Crystal	Symmetry	System	Theory	Remark	Result
rhombohedral zinc silicon nitride (ZnSiN2)	R3m	(0001) biaxial strain, ε = -1.2%	DFT (LDA)	without LO-TO splitting	maximum zone-center phonon frequency (no LO-TO splitting) 1035 cm⁻¹
hexagonal Nb3 Se6 V1	P6_322	+1.5% axial strain in the [1-100] direction	DFT-PBEsol	-	magnetic moment per atom 0.20 μB/atom
tetragonal Au1 Cu2 In1 Sn2	I4mm	-	LAK	-	electronic DOS in a window of about ±0.2 eV centered on the Fermi energy 0.322 states/eV per atom
monoclinic S8 Ta1 W3	Cm	(100) biaxial strain, ε = -2%	PBE+D3(BJ)	-	maximum first-shell bond length around tantalum 2.448 angstrom; out-of-plane strain normal to (100) 0.845 %